Calculated properties

[DFT-PBEsol] Au2BaPd3 (P6/mmm, no. 191): formation energy = -0.46 eV per atom
[DFT (LDA)] Cu2SbSn (R-3m, no. 166): formation energy = 0.16 eV per atom